Computed values

bare W(110), N atom (in C8H24N4Ta; bonded to 2 C and Ta) of reacted Ta(NMe2)5 (split into C8H24N4Ta (on W) and C2H6N (on W)), coverage 0.88 per nm²
functional: r2SCAN ΔSCF on r2SCAN+rVV10 geometries
remark: not checked against measurements; other products may be lower
initial-state part of the N 1s shift (relative to N bonded to 2 C and Ta in gaseous Ta(NMe2)5, a mean over 5 such atoms, after adding the adsorbate-free surface's work function): 1.70 eV

bare (001) surface of C54-TiSi2, N atom (bonded to 2 C and Si; one of 3 alike) of intact adsorbed SiH(NMe2)3, adsorption density 0.64 nm⁻²
functional: r2SCAN ΔSCF on r2SCAN+rVV10 geometries
remark: not checked against measurements; the thin slab distorts; the surface is metastable, as it has a lower form
initial-state part of the N 1s shift (relative to N bonded to 2 C and Si in gaseous SiH(NMe2)3, after adding the adsorbate-free surface's work function): 1.04 eV

wurtzite GaN (P63mc), Ir on Ga's site, charge +2, atom: N with 1 Ir at 1.93 Å and 3 Ga at 2.02 Å, 1.9 Å from the defect
functional: r2SCAN ΔSCF
remark: such values missed their lab check
N 1s BE shift due to initial-state effects, relative to the perfect lattice: 2.18 eV

uncovered (100) face of copper, N atom (bonded to 2 C and Si, and to Cu of the surface; one of 2 alike) of intact adsorbed SiMe2(NMe2)2, adsorption density 0.99 nm⁻²
functional: r2SCAN ΔSCF on r2SCAN+rVV10 geometries
remark: not checked against measurements
initial-state part of the N 1s shift (relative to N bonded to 2 C and Si in gaseous SiMe2(NMe2)2, after adding the adsorbate-free surface's work function): 2.81 eV

amorphous SiO2 with a surface OH density of 4.1 nm⁻², N atom (in C12H33HfN4; bonded to 2 C and Hf; one of 3 alike) of reacted Hf(NEtMe)4 (turned into C12H33HfN4 (with H from the slab, on O)), adsorption density 0.69 nm⁻²
functional: r2SCAN ΔSCF on r2SCAN+rVV10 geometries
remark: not checked against measurements; one small patch, and a learned potential made the glass; the surface is metastable, as it has a lower form; other products may be lower
initial-state contribution to the N 1s core-level shift relative to N bonded to 2 C and Hf in gas-phase Hf(NEtMe)4: -0.08 eV

clean (100)-oriented TiN surface, N atom (in C4H12NSi; bonded to 2 C and Si, and to Ti of the surface) of the adsorbed product of the step SiH2(NEt2)2 → SiH2(NEt2)* + NEt2*, adsorption density 0.86 nm⁻²
functional: r2SCAN ΔSCF on r2SCAN+rVV10 geometries
remark: its lab check passed, but had no case like this; the program warned about the relaxation's electronic state; the product may have lower forms
ΔBE_initial(N 1s) vs. substrate peak: 1.34 eV